Computed values

We ran LAK on r2SCAN geometries on an O atom (bonded to 2 In and 2 Zn; to 1 In and 3 Zn without the defect; 2.38 Å from the defect) at interstitial H (charge -1; as H on metal; nearest metals Zn at 1.6 Å, In at 2.0 Å, Zn at 2.4 Å, Zn at 2.7 Å and Zn at 3.1 Å) in indium zinc oxide (amorphous, 1 In per 1 Zn) (remark: such values missed their lab check; a learned potential made the glass; usually not the lowest form at this charge; includes a lasting rearrangement of the glass) and found that its quadrupole coupling C_Q of ¹⁷O is -2.42 MHz.

When an O atom (bonded to 4 Zn; 3.01 Å from the defect) at interstitial H (charge -1; as H on metal; nearest metals Zn at 1.6 Å, Zn at 1.9 Å, In at 2.2 Å, Zn at 3.0 Å and Zn at 3.1 Å) in indium zinc oxide (amorphous, 1 In per 3 Zn) is calculated with r²SCAN (remark: such values missed their lab check; a learned potential made the glass; usually not the lowest form at this charge), the quadrupole coupling C_Q of ¹⁷O is -1.87 MHz and the field-gradient asymmetry η is 0.56.